Calculated properties

Compound, Symmetry, Case, Method, Ionization energy [eV], measured
(001) ZnTe surface, -, -, r2SCAN+rVV10, 5.38, ZnTe (F-43m): ionisation energy = 5.79 eV
Ba3Sn2, P43212, (102) surface, r2SCAN+rVV10, 2.18, -
(001) BaBe2N2 surface, #140, -, r2SCAN, 1.23, -
(0001) Sn(CO3)2 surface, #148, -, r2SCAN+rVV10, 8.09, -
(10-14) CaZn(CO3)2 surface, #148, -, r2SCAN, 6.50, -
(011) Ag2SiO3 surface, #19, -, r2SCAN, 5.51, -
(0001) InGeSe3 surface, #162, -, r2SCAN, 6.22, -
(10-2) Au5GeO4 surface, #14, -, r2SCAN, 5.89, -